DFT results

HgCdS$_{2}$ (P3m1) by DFT (PBE) -> calculated band gap 0.2 eV
InGa2Sb3 (I-4m2), (100) surface, 4.4 Å film by DFT-LDA -> calculated minimum direct energy gap 0.664 eV
Pb$_{3}$GeSi$_{3}$C$_{5}$ (P3m1) by vdW-DF-C09 -> calculated E$_{LUMO}$ − E$_{HOMO}$ 0.000 eV
Al$_{2}$In$_{2}$AuCo (R$\bar{3}$m) by PET-OMat-S (machine-learned potential) -> modulus of rigidity (Hill average) 32.26 GPa, E$_{VRH}$ 84.04 GPa, elastic stiffness constant C$_{11}$ 116.7 GPa, elastic stiffness constant C$_{12}$ 44.89 GPa, elastic stiffness constant C$_{13}$ 56.09 GPa, elastic stiffness constant C$_{33}$ 92.77 GPa
CeHfN2, (110) film, about 7 Å thick ({100} on the underlying cubic axes) by DFT (PBEsol) (remark: doubtful) -> DOS within ~0.2 eV of E$_{F}$ 0.669 states/eV per atom
MgCdZn2O4 (Amm2), (010) surface, 7.9 Å film by DFT (PBEsol) -> mean nearest-neighbour distance 1.908 Å, slab thickness d between the centres of the outermost atoms 6.927 Å, smallest interatomic separation 1.866 Å
Ge (P6$_{3}$/mmc) by revPBE -> DOS within ~0.2 eV of E$_{F}$ 0.439 states/eV per atom, average electron speed at the Fermi level 12.54 10⁵ m/s
TlCuSe$_{2}$ (110) surface (I$\bar{4}$2d), 8.3 Å film by PBE+D3(BJ) -> conduction band minimum below the vacuum level 4.7 eV
Al$_{4}$InAs$_{4}$Sb (Imm2) by DFT-LDA -> average volume per atom 24 Å³/atom
Cs3CuO (P63/mmc) by DFT-LDA -> hole effective mass (harmonic mean over directions) 6.972 m0, maximum zone-centre vibrational frequency of the computational cell 354.9 cm^-1
AlIn$_{2}$As$_{3}$ (11$\bar{2}$0) surface (P3m1), 8.5 Å film by r2SCAN meta-GGA -> ionization potential (IP) 5.3 eV
MoTiN$_{2}$ (P$\bar{6}$m2) by DFT-LDA -> DOS within ~0.4 eV of E$_{F}$ 0.339 states/eV per atom
Zn$_{2}$MgTe$_{3}$ (P3m1), neutral Zn vacancy ($\mathrm{V_{Zn}}$) (site 4 of 4), 36-atom cell by HSE03 (remark: doubtful: the moment doesn't fit the electron count, so bands are partly filled on this k-mesh) -> calculated largest energy gap near the Fermi level 1.623 eV, calculated E$_{LUMO}$ − E$_{HOMO}$ 0.000 eV, total magnetic moment per cell 0.986 Bohr magnetons, maximum local spin moment 0.275 Bohr magnetons
CdSe, film, in (110) orientation,, about 8 Å thick, with Te for the outermost Se by DFT (PBEsol) -> DOS within ~0.2 eV of E$_{F}$ 0.261 states/eV per atom
SnAsSe$_{3}$ (R$\bar{3}$) by rev-vdW-DF2 -> lattice parameter a 6.950 Å, c-axis lattice parameter 20.43 Å, density 5.019 g/cm^3, mean nearest-neighbour distance 2.506 Å, average interlayer distance d 6.811 Å
NiCoFe (010) surface (Imm2), 5.2 Å film by DFT-LDA -> work function Φ 5.1 eV
alpha-cristobalite SiO$_{2}$ (001) surface, 8.6 Å film by DFT-LDA -> mean nearest-neighbour distance 1.586 Å, slab thickness d between the centres of the outermost atoms 7.393 Å, smallest interatomic separation 1.520 Å
TiSi2-type TiGe$_{2}$ (100) surface, 3.7 Å film by DFT-LDA -> DOS within ~0.2 eV of E$_{F}$ 0.814 states/eV per atom
Sn$_{2}$GeN$_{4}$ (P2$_{1}$/m) by DFT (PBEsol) (remark: doubtful) -> hole effective mass (harmonic mean over directions) 4.348 m0
Nb$_{3}$CN$_{2}$ (P$\bar{6}$m2), W incorporated on the Nb sublattice ($\mathrm{W_{Nb}}$) (next to 3 C and 3 N), 1 in 12 by revTPSS (remark: doubtful: it includes the strain energy of another functional's geometry) -> energy of substitution 0.6 eV
W$_{2}$NbCN$_{2}$ (P$\bar{6}$m2), O incorporated on the N sublattice ($\mathrm{O_{N}}$), 1 in 8 by DFT (PBEsol) -> lattice parameter a 2.896 Å, c-axis lattice parameter 8.558 Å, average bond length at the dopant site (6 nearest neighbors) 2.234 Å, relative change in mean atomic volume 0.382 %
FeI2 (P-3m1), neutral Fe vacancy, 24-atom cell by rev-vdW-DF2 -> average nearest-neighbor outward relaxation at the defect site 0.007 Å, maximum host-atom displacement 0.058 Å
SnZrS$_{3}$Se (P3m1), neutral Se-on-Sn antisite ($\mathrm{Se_{Sn}}$), 24-atom cell, from the pure elements by PET-MAD-S 1.6 (machine-learned potential) (remark: doubtful: it includes the strain energy of another functional's geometry) -> defect formation enthalpy ΔH$_{f}$ 2.1 eV
GaSe, Si incorporated on the Ga sublattice ($\mathrm{Si_{Ga}}$) in a sheet, 1 in 18 by MACE-MPA-0+D3(BJ) (machine-learned potential) -> energy of substitution 0.8 eV
LiMnAs (P4/nmm), neutral Li-on-As antisite, 24-atom cell by r2SCAN meta-GGA -> total magnetic moment per cell 0.001 Bohr magnetons, maximum local spin moment 3.813 Bohr magnetons
Si$_{2}$GeSn (010) surface (Cm), 5.1 Å film by DFT (PBEsol) -> DOS within ~0.2 eV of E$_{F}$ 0.467 states/eV per atom
zinc-blende HgTe (110) surface, 6.9 Å film by HSE06 hybrid DFT -> ionization potential (IP) 5.3 eV; vs experimental value: HgTe (F-43m): ionisation energy = 5.5 eV (photoelectric threshold)
In4SeS3 (Pm) by PET-MAD-S 1.6+D3(BJ) (machine-learned potential) -> transverse elastic wave velocity in the polycrystal 1.985 km s⁻¹, elastic Debye temperature θ$_{D}$ 225.6 K
GeSc$_{2}$SeTe$_{3}$ (010) surface (Imm2), 8.8 Å film by HSE06 hybrid DFT -> calculated minimum direct energy gap 1.290 eV
BiLiCl$_{6}$ (R$\bar{3}$), Na incorporated on the Li sublattice ($\mathrm{Na_{Li}}$), 1 in 4 by DFT (PBEsol) -> energy of substitution 0.0 eV
CsCl-type CoBe by LDA (VWN) -> DOS within ~0.2 eV of E$_{F}$ 0.949 states/eV per atom, average electron speed at the Fermi level 3.546 10⁵ m/s, spin polarisation in the vicinity of the Fermi level -45.61 %, maximum local spin moment 0.393 Bohr magnetons
Ni$_{4}$GeSi$_{3}$ (R3), Fe incorporated on the Ni sublattice ($\mathrm{Fe_{Ni}}$) (next to 1 Ge, 6 Ni and 6 Si), 12.5% Fe by MS2 -> DOS within ~0.4 eV of E$_{F}$ 0.341 states/eV per atom